Simulation summary

## BN in F-43m, Ni on B's site, net spin 2 μB at charge +1 and 3 μB at charge 0
r2SCAN results
remark: such values missed their lab check
relaxation energy (charge +1, from the geometry of charge 0): 0.28 eV
Huang Rhys factor (charge +1, from the geometry of charge 0): 2.6
effective phonon energy (charge +1, along the +1/0 configuration coordinate): 81 meV
relaxation energy (charge 0, from the geometry of charge +1): 0.31 eV
Huang Rhys factor (charge 0, from the geometry of charge +1): 2.8
effective phonon energy (charge 0, along the +1/0 configuration coordinate): 90 meV

## alpha-Al2O3 in R-3c, Zn on Al's site next to interstitial H, net spin 1 μB at charge +1 and 0 μB at charge 0
HSE06 results
remark: such values missed their lab check
relaxation energy (charge +1, from the geometry of charge 0): 0.86 eV
Huang Rhys factor (charge +1, from the geometry of charge 0): 15
effective phonon energy (charge +1, along the +1/0 configuration coordinate): 41 meV
relaxation energy (charge 0, from the geometry of charge +1): 1.47 eV
Huang Rhys factor (charge 0, from the geometry of charge +1): 26
effective phonon energy (charge 0, along the +1/0 configuration coordinate): 49 meV

## alpha-quartz GeO2 in P3121, interstitial H, net spin 0 μB at charge +1 and 1 μB at charge 0
HISS results
remark: one charge is never the lowest (negative U); from an extrapolated curve; such values missed their lab check
relaxation energy (charge 0, from the geometry of charge +1): 2.61 eV
Huang Rhys factor (charge 0, from the geometry of charge +1): 100

## hafnium(IV) silicate (HfSiO4) in #141, Ti_Hf, overall spin moment 0 μB when the defect charge is 0, 1 μB when it is -1
HSE06 results
remark: such values missed their lab check
relaxation energy (charge 0, from the geometry of charge -1): 0.95 eV
Huang Rhys factor (charge 0, from the geometry of charge -1): 16
effective phonon energy (charge 0, along the 0/-1 configuration coordinate): 49 meV
relaxation energy (charge -1, from the geometry of charge 0): 0.97 eV
Huang Rhys factor (charge -1, from the geometry of charge 0): 17
effective phonon energy (charge -1, along the 0/-1 configuration coordinate): 49 meV

## rutile tin(IV) oxide in #136, Ag_Sn, overall spin moment 2 μB when the defect charge is -1, 1 μB when it is -2
HISS results
remark: such values missed their lab check
relaxation energy (charge -1, from the geometry of charge -2): 0.95 eV
Huang Rhys factor (charge -1, from the geometry of charge -2): 16
effective phonon energy (charge -1, along the -1/-2 configuration coordinate): 52 meV
relaxation energy (charge -2, from the geometry of charge -1): 1.00 eV
Huang Rhys factor (charge -2, from the geometry of charge -1): 19
effective phonon energy (charge -2, along the -1/-2 configuration coordinate): 48 meV

## wurtzite aluminium nitride in #186, H_i-O_N complex, total magnetization (μB): 0 for q = +2, 1 for q = +1, metastable minimum for q = +2
HSE06 results
remark: one charge is never the lowest (negative U); the pair isn't bound at some charges; from an extrapolated curve; such values missed their lab check
relaxation energy (charge +1, from the geometry of charge +2): 2.69 eV

## monoclinic hafnium(IV) oxide in #14, Ti_Hf-F_O complex, 3-fold Hf-coordinated O site, mean distance 2.08 Å, total magnetic moment 1 μB for q = 0 and 2 μB for q = -1
r2SCAN results
remark: such values missed their lab check
relaxation energy (charge 0, from the geometry of charge -1): 0.82 eV
Huang Rhys factor (charge 0, from the geometry of charge -1): 14
effective phonon energy (charge 0, along the 0/-1 configuration coordinate): 48 meV
effective phonon energy (charge -1, along the 0/-1 configuration coordinate): 43 meV

## C-type yttrium sesquioxide, Si_Y, Y site with O coordination number 6 and average bond distance 2.28 Å, supercell moment 0 μB for charge -1, 1 μB for charge -2, metastable atomic arrangement for charge -1
HSE06 results
remark: it has rearranged away from the named sites; such values missed their lab check
relaxation energy (charge -1, from the geometry of charge -2): 1.06 eV
Huang Rhys factor (charge -1, from the geometry of charge -2): 28
effective phonon energy (charge -1, along the -1/-2 configuration coordinate): 32 meV
relaxation energy (charge -2, from the geometry of charge -1): 1.05 eV
Huang Rhys factor (charge -2, from the geometry of charge -1): 27
effective phonon energy (charge -2, along the -1/-2 configuration coordinate): 33 meV

## monoclinic zirconium(IV) oxide in #14, N_i, total magnetization (μB): 0 for q = +5, 1 for q = +4, metastable minimum for q = +5
HISS results
remark: a lower electronic state was found; one charge is never the lowest (negative U); an unsure charge correction; such values missed their lab check
relaxation energy (charge +5, from the geometry of charge +4): 1.83 eV
Huang Rhys factor (charge +5, from the geometry of charge +4): 34
effective phonon energy (charge +5, along the +5/+4 configuration coordinate): 50 meV
relaxation energy (charge +4, from the geometry of charge +5): 1.65 eV
Huang Rhys factor (charge +4, from the geometry of charge +5): 31
effective phonon energy (charge +4, along the +5/+4 configuration coordinate): 50 meV

## ceria (ceric oxide) in #225, V_O, overall spin moment 1 μB when the defect charge is +1, 2 μB when it is 0
HSE06 results
remark: from an extrapolated curve; such values missed their lab check
relaxation energy (charge +1, from the geometry of charge 0): 0.84 eV
Huang Rhys factor (charge +1, from the geometry of charge 0): 14

## diamond cubic elemental silicon in #227, S_Si-S_Si complex, overall spin moment 1 μB when the defect charge is +1, 0 μB when it is 0
HISS results
remark: depends on the cell's size; such values missed their lab check
relaxation energy (charge +1, from the geometry of charge 0): 0.01 eV
Huang Rhys factor (charge +1, from the geometry of charge 0): 0.45
effective phonon energy (charge +1, along the +1/0 configuration coordinate): 27 meV
relaxation energy (charge 0, from the geometry of charge +1): 0.01 eV
Huang Rhys factor (charge 0, from the geometry of charge +1): 0.43
effective phonon energy (charge 0, along the +1/0 configuration coordinate): 26 meV

## zinc telluride (ZnTe) in #216, V_Zn, overall spin moment 1 μB when the defect charge is -1, 0 μB when it is -2
r2SCAN results
remark: depends on the cell's size; such values missed their lab check
relaxation energy (charge -1, from the geometry of charge -2): 0.06 eV
Huang Rhys factor (charge -1, from the geometry of charge -2): 3.9
effective phonon energy (charge -1, along the -1/-2 configuration coordinate): 9 meV
relaxation energy (charge -2, from the geometry of charge -1): 0.07 eV
Huang Rhys factor (charge -2, from the geometry of charge -1): 5.0
effective phonon energy (charge -2, along the -1/-2 configuration coordinate): 11 meV

## indium gallium zinc oxide (InGaZnO4) in #10, V_Ga-Al_Zn complex, no cation disorder, net spin moment per supercell 1 μB in charge state +1 and 0 μB in charge state 0
r2SCAN results
remark: one charge is never the lowest (negative U); the spin is unsure; from an extrapolated curve; such values missed their lab check
relaxation energy (charge +1, from the geometry of charge 0): 0.89 eV
Huang Rhys factor (charge +1, from the geometry of charge 0): 38

## zincblende zinc monoselenide in #216, Ag_Zn, overall spin moment 1 μB when the defect charge is 0, 0 μB when it is -1
HSE06 results
remark: such values missed their lab check
relaxation energy (charge 0, from the geometry of charge -1): 0.15 eV
Huang Rhys factor (charge 0, from the geometry of charge -1): 9.0
effective phonon energy (charge 0, along the 0/-1 configuration coordinate): 12 meV
relaxation energy (charge -1, from the geometry of charge 0): 0.17 eV
Huang Rhys factor (charge -1, from the geometry of charge 0): 10
effective phonon energy (charge -1, along the 0/-1 configuration coordinate): 14 meV

## wurtzite GaN in P63mc, Mn on Ga's site next to Sn on Ga's site, net spin 3 μB at charge +2 and 4 μB at charge +1
HSE06 results
remark: the pair isn't bound at some charges; such values missed their lab check
relaxation energy (charge +2, from the geometry of charge +1): 0.59 eV
Huang Rhys factor (charge +2, from the geometry of charge +1): 12
effective phonon energy (charge +2, along the +2/+1 configuration coordinate): 44 meV
relaxation energy (charge +1, from the geometry of charge +2): 0.71 eV
Huang Rhys factor (charge +1, from the geometry of charge +2): 14
effective phonon energy (charge +1, along the +2/+1 configuration coordinate): 47 meV

## cubic boron monoarsenide in #216, V_As, overall spin moment 0 μB when the defect charge is +1, 1 μB when it is 0
HISS results
remark: the same atoms are lower as another defect; such values missed their lab check
relaxation energy (charge +1, from the geometry of charge 0): 0.08 eV
Huang Rhys factor (charge +1, from the geometry of charge 0): 2.5
effective phonon energy (charge +1, along the +1/0 configuration coordinate): 31 meV
relaxation energy (charge 0, from the geometry of charge +1): 0.07 eV
Huang Rhys factor (charge 0, from the geometry of charge +1): 2.4
effective phonon energy (charge 0, along the +1/0 configuration coordinate): 31 meV